Sr5O(AsO4)3 (P63/m) / r²SCAN / energy offset ΔE to the next same-spin valence band 0.00 eV
K3Ce2PuTe6 (C2/m) / r²SCAN+rVV10 / energy offset ΔE to the next same-spin valence band 0.00 eV / energy offset to the valence-band maximum of the other spin channel 0.83 eV
Hf2SnF11 (Ibam) / r²SCAN / energy offset ΔE to the next same-spin valence band 0.00 eV
BiCoVO5 (P-1) / r²SCAN+U / energy offset ΔE to the next same-spin valence band 0.03 eV
FeAsO4 (P3_121) / r²SCAN+U / energy offset ΔE to the next same-spin valence band 0.01 eV
CrVMo2O6 (R3) / r²SCAN+U / energy offset ΔE to the next same-spin valence band 0.00 eV
Na2FeS2 (Ibam) / r²SCAN / energy offset ΔE to the next same-spin valence band 0.00 eV
Tl2Bi2US6 (C2/m) / r²SCAN+rVV10 / energy offset ΔE to the next same-spin valence band 0.00 eV